Calculated properties

Within DD-PBE0, vacant O site in amorphous In–Ga–Zn oxide (In:Ga:Zn = 3:1:1) (168-atom supercell, sample 5) (remark: a learned potential made the glass; not checked against measurements) is found to have a transition level below conduction band (+2/0, between each charge's most stable site) of 0.18 eV.
an isolated neutral V–Fe atom pair (for the lowest-energy unrestricted determinant found) was studied in scalar-relativistic r2SCAN, where its expectation value of S² (0.2 Å apart) equals 8.76, its expectation value of S² (0.25 Å apart) equals 0.76, its expectation value of S² (0.3 Å apart) equals 0.76, its expectation value of S² (0.35 Å apart) equals 0.76, its expectation value of S² (0.4 Å apart) equals 0.76 and its expectation value of S² (0.45 Å apart) equals 3.76.
An oxygen divacancy in bixbyite scandium oxide (q = 0) was studied in r²SCAN (remark: leaves out electrons in basins with no nucleus), where its Bader charge of Sc (mean over 2 atoms 3.5 Å from the defect's centre) equals 1.90 e, its Bader charge of O (mean over 2 atoms 3.9 Å from the defect's centre) equals -1.40 e and its Bader charge of O (mean over 2 atoms 4.0 Å from the defect's centre) equals -1.40 e.
the gas-phase dissociative ionization e⁻ + GeH2(NMe2) → GeH(NMe2)⁺ + H + 2 e⁻ was studied in ωB97M-V//ωB97X-D3(BJ) (remark: not checked against measurements), where its thermochemical threshold energy at 0 K equals 9.97 eV.
A surface Si atom (bonded to 4 Ni and Si, and to C of the adsorbate; 0.1 Å above the adsorbate-free surface's top heavy atom) beside reacted CF3COOH (split into OH (on Si) and C2F3O (on Ni and Si)) on clean NiSi(010) (Pnma setting, b the shortest axis) (θ = 0.89 nm⁻²) was studied in RPBE ΔSCF on r2SCAN+rVV10 geometries (remark: its lab check passed, but had no case like this; the thin slab distorts; the surface is metastable, as it has a lower form; other products may be lower), where its core-level Si 2p3/2 binding energy (from the Fermi level, calibrated to one measured line) equals 99.20 eV and its core-level Si 2p3/2 binding-energy shift (relative to the substrate's own line) equals -0.48 eV.
Within LDA, ZrO₂ in the polar orthorhombic Pca2_1 structure with Gd replacing 6.25% and Ge replacing 3.12% of the cations, charge-balanced by vacancies on 1.56% of the O sites (fully relaxed Zr₂₉Gd₂GeO₆₃ supercell, one special quasi-random structure) (remark: not checked against measurements) is found to have a lattice constant a of 5.207 Å, a lattice constant b of 5.040 Å and a lattice constant c of 5.061 Å.
SiClN(CH₃)₂ on the Si-terminated (111) surface of CoSi₂ was studied in rev-vdW-DF2, where its net Bader charge on the adsorbate equals -0.11 e, its work function change on adsorption (one adsorbate per 1.12 nm²) equals -0.82 eV and its highest harmonic wavenumber of the adsorbate equals 3030 cm-1.
Within PBEsol on r2SCAN geometries, Li migration by the vacancy mechanism in Rh (space group Fm-3m) (on Rh's site, paired with a vacancy of Rh) (remark: the same calculation in r2SCAN missed its lab check on differences between solutes) is found to have an activation energy of diffusion with equilibrium vacancies of 3.94 eV and an activation energy of diffusion at a fixed vacancy concentration of 1.77 eV.
the gas-phase dissociative electron attachment e⁻ + SiMe3Cl → SiMe3⁻ + Cl was studied in r2SCAN-D4//ωB97X-D3(BJ) (remark: not checked against measurements), where its thermochemical threshold energy at 0 K equals 4.26 eV.
Within scalar-relativistic r2SCAN, an isolated neutral H–In atom pair (lowest-energy electronic solution found, vs. two non-interacting atoms) (remark: not checked against measurements) is found to have an interaction energy (0.05 Å apart) of 9180.9 eV, an interaction energy (0.07 Å apart) of 5733.3 eV, an interaction energy (0.1 Å apart) of 3333.0 eV, an interaction energy (0.125 Å apart) of 2302.8 eV, an interaction energy (0.15 Å apart) of 1675.1 eV and an interaction energy (0.2 Å apart) of 993.4 eV.
Within GGA-PBEsol, tetragonal (P42/nmc) ZrO2 with Ge on 12.5% of the cation sites, with the dopants filling adjacent cation planes in turn, normal to the polar phase's b axis (stress-free, Zr28Ge4O64 cell) (remark: not checked against measurements) is found to have a shortest edge of the pseudocubic cell of 5.014 Å, a middle edge of the pseudocubic cell of 5.084 Å and a longest edge of the pseudocubic cell of 5.131 Å.
Within transition-state theory on HSE06-D3(BJ)//r2SCAN+rVV10, Mo(C6H6)2 adsorbed on amorphous Ta₂O₅ surface with an OH density of 4.7 nm⁻² (1.27 nm² slab cell, gas phase at 10 Pa) (remark: not checked against measurements; a structure isn't fully relaxed; one patch of a glass that a learned potential made; the slab has a lower form) is found to have a log10 of the equilibrium fractional coverage by the intact molecule, ignoring reactions (250 °C) of -0.8.
A N interstitial in HZO (space group P1̄, #2) (ordered phase of the alloy) was studied in DD-RSH-CAM (remark: a lower state may be missing; the guest may have taken a host atom's site; this method missed its lab check), where its transition level above valence band (-1/-3) equals 4.40 eV and its transition level below conduction band (-1/-3) equals 2.12 eV.
An O atom (bonded to 2 Ga and 2 Zn; 3.28 Å from the defect) at interstitial H (charge -1; as a hydroxyl; nearest metals Ga at 2.4 Å, Ga at 2.5 Å, Zn at 2.5 Å, Ga at 2.7 Å and Ga at 2.9 Å) in amorphous Ga-Zn oxide (Ga:Zn = 1:1) was studied in r²SCAN (remark: such values missed their lab check; a learned potential made the glass; metals trap two of the electrons, and in HSE06 such forms are almost never as stable as charge +1; includes a lasting rearrangement of the glass), where its quadrupole coupling C_Q of ¹⁷O equals 4.65 MHz and its field-gradient asymmetry η equals 0.46.
a regular Si-O bond near the interface of HfO2/SiO2 on Si(001) (1.7 Å into the amorphous SiO2 from interface 1, the upper (001) face of Si against SiO2, total charge 0, reaction: among the atoms of Si-O + H2O, a step that breaks Hf-O and O-H and forms O-H and Si-O) was studied in HISS (remark: one path at one site in one model; a more direct path may be much lower; an end point may not be fully relaxed; not checked against measurements), where its energy of the transition state relative to the neutral site alone and H2O in the gas equals 1.60 eV.
Within r2SCAN-D4//PBE0-D3(BJ), the gas-phase reaction Pt(MeCp)(CH3)3 → Pt(CH3)2 + cyclo[C(CH3)CH(CH3)CHCHCH] (remark: not checked against measurements) is found to have a reaction enthalpy at 298 K of 150.2 kJ/mol.
A Ge dopant on a Si site next to an O self-interstitial in low quartz (silica) (charge -1, spin 1/2, about C1 symmetry, nucleus: O with 1 Si at 1.79 Å, 1 Ge at 1.81 Å and 1 O at 2.04 Å, part of the defect, 2.04 Å from the atom with the most spin) was studied in PBEsol on HSE06 geometries, where its isotropic ¹⁷O hyperfine coupling a equals -8.28 MHz, its axial ¹⁷O hyperfine coupling b (A∥ = a + 2b) equals -77.0 MHz, its quadrupole coupling eQVzz/h of ¹⁷O equals 6.78 MHz and its net spin on the atom (in its Voronoi cell) equals 0.465 electrons.
The etch step *Ga + *NH2 + HF(g) → *Ga-F + NH3(g) (HF turning NH2 into NH3; once the site has reacted with 1 HF) on GaN(10-10), with one OH on each top Ga and one H on each top N (0.99 nm² cell) was studied in r2SCAN+rVV10 (remark: the saddle covers only a later part of the step), where its calculated gap of the thin slab with its surface states (at the transition state) equals 2.84 eV.
Within TASK, interstitial hydrogen near the interface between amorphous Al₂O₃ and the underlying amorphous InGa₃Zn₂O₈ (1.4 Å from interface 2 in a-InGa₃Zn₂O₈, bonded to 1 O for q = +1 and to 2 Ga for q = -1) (remark: one site in one model; one charge is only metastable; the same calculation in HSE06 missed its lab check) is found to have a transition level above valence band of amorphous InGa3Zn2O8 (+1/0) of 4.68 eV.
Within ωB97M-V/SMD//B3LYP-D4, the aqueous reaction Hf(OH)₃-OSi(OH)₃ + HF (Hf–O cleavage, Hf silicate cluster model) (3 extra explicit H2O, [etchant] = 1 M, incoming ligand coordinates to the metal first) (remark: this method missed its lab check; includes the metal's uptake of water; the metal may hold too few waters; forms with a further bridge, which can be much lower, were left out) is found to have a Gibbs energy of the product complex relative to the separated reactants (25 °C) of -70.8 kJ/mol.
Within HSE06 on r2SCAN+rVV10 geometries, orthorhombic Pca2₁ Hf₀.₅Zr₀.₅O₂ (-1% biaxially strained (001) film, disorder represented by a single Hf₁₆Zr₁₆O₆₄ SQS, concerted polarization flip along the tetragonal pathway) (remark: not checked against measurements) is found to have a switching barrier of 61.3 meV per formula unit.
Within r2SCAN+rVV10 + SOC, NO substituting for Se in freestanding monolayer 2H-WSe₂ (remark: such values missed their lab check) is found to have a transition level above valence band (+1/0) of -0.37 eV, a transition level below conduction band (+1/0) of 1.78 eV, a transition level relative to the vacuum level (+1/0) of -5.46 eV, a transition level above valence band (0/-1) of 0.76 eV, a transition level below conduction band (0/-1) of 0.65 eV and a transition level relative to the vacuum level (0/-1) of -4.33 eV.
Within GGA-PBEsol, tetragonal (P42/nmc) HfO2 with Ta on 6.25% of the cation sites and N on 3.12% of the anion sites (stress-free, one quasi-random Hf30Ta2O62N2 cell) (remark: not checked against measurements; the tetragonal cell is distorted, and is tetragonal only on average) is found to have a calculated band gap (counting any defect levels) of 3.84 eV.
Within HSE, a Si interstitial in C-type dysprosium oxide (each chemical potential set to the energy per atom of the pure element) (remark: a lower state may be missing; the guest's 4f shell is frozen; not checked against measurements) is found to have a formation energy with Fermi level in mid gap of 0.42 eV, a most stable charge with Fermi level in mid gap of 4 e, a formation energy with Fermi level at valence band top (charge +4) of -10.52 eV, a formation energy with Fermi level at valence band top (charge +2) of -3.80 eV and a formation energy with Fermi level at valence band top (charge 0) of 4.74 eV.
Within optB88-vdW//rev-vdW-DF2, the reaction Ru(Me-amd)2(CO)* → Ru(Me-amd)2* + CO* on Ru(0001) (Me-amd: N,N'-dimethylacetamidinate) (remark: the same calculation in rev-vdW-DF2 missed its lab check; an earlier saddle may be higher) is found to have an activation barrier from the adsorbed reactant of 0.27 eV.
Within r²SCAN, one added water molecule (whole or as two hydroxyls) in amorphous In-Ga-Zn oxide (In:Ga:Zn = 5:1:3) (mean over sites beside voids) (remark: a learned potential made the glass; not checked against measurements, and a related check on crystals missed) is found to have an energy as two hydroxyls less that as the whole molecule of -0.87 eV.
(Ba, W) co-doped monoclinic ZrO₂ (P21/c) with 6.25% Ba and 6.25% W on the cation sites (fully relaxed Zr₂₈Ba₂W₂O₆₄ supercell, one special quasi-random structure) was studied in LDA, where its mean static permittivity (at fixed strain) equals 23.9, its lowest principal static permittivity (at fixed strain) equals 19.7, its middle principal static permittivity (at fixed strain) equals 24.1 and its highest principal static permittivity (at fixed strain) equals 28.0.
Within r²SCAN, polar orthorhombic (Pca21) Hf₀.₅Zr₀.₅O₂ with Ga on 6.25% of the cation sites and compensating vacancies on 1.56% of the O sites (biaxially strained (+1%) (001) film, one Hf₁₅Zr₁₅Ga₂O₆₃ special quasi-random supercell, monodomain state, direction 1 the long axis and direction 3 the polar axis, with P measured from fluorite) (remark: not checked against measurements) is found to have a piezoelectric constant e33 of -1.47 C/m², a piezoelectric constant e31 of -2.47 C/m², a piezoelectric constant e32 of -1.67 C/m², a piezoelectric constant e15 of -0.46 C/m² and a piezoelectric constant e24 of 0.78 C/m².
Within HSE06 on r2SCAN geometries, an In atom (bonded to 6 O; 3.84 Å from the defect) at an O vacancy (charge +2; the missing O was bonded to 1 In and 2 Ga; nearest metals In at 2.0 Å, Ga at 2.6 Å, Ga at 2.7 Å, Zn at 3.1 Å and Zn at 3.3 Å) in In-Ga-Zn oxide (amorphous, 2:1:1 metal atomic ratio) (remark: such values missed their lab check, which had only other elements; a learned potential made the glass; the sign means little, as η is near 1) is found to have a quadrupole coupling C_Q of ¹¹⁵In of 249 MHz.
an isolated neutral Be–Ge atom pair (for the lowest-energy unrestricted determinant found) was studied in scalar-relativistic r2SCAN, where its expectation value of S² (0.8 Å apart) equals 0.00, its expectation value of S² (0.9 Å apart) equals 0.00, its expectation value of S² (1 Å apart) equals 0.00, its expectation value of S² (1.1 Å apart) equals 2.01, its expectation value of S² (1.2 Å apart) equals 2.01 and its expectation value of S² (1.3 Å apart) equals 2.01.
Within harmonic transition-state theory on rev-vdW-DF2, the reaction Cu(acac)2* → Cu(acac)* + acac* on Al-terminated θ-CuAl2(001) precovered with 5.5 C2H5 per nm² (1.83 nm² cell, acac: acetylacetonate) (remark: this method missed its lab check on clean surfaces' barriers; the surface itself rearranges; the layer rearranges into a higher form than its reference, and a lower one may exist; getting through the layer probably has a higher barrier; may be too fast, as any rise to the separated fragments isn't counted) is found to have a log10 of the reaction probability per collision from the gas (300 °C, if the layer doesn't block it) of -2.7.
Within rev-vdW-DF2, the reaction CCHCHCO* → CCCHCO* + H* on Mo(110) (remark: this method missed its lab check) is found to have an activation barrier from the adsorbed reactant of 1.09 eV.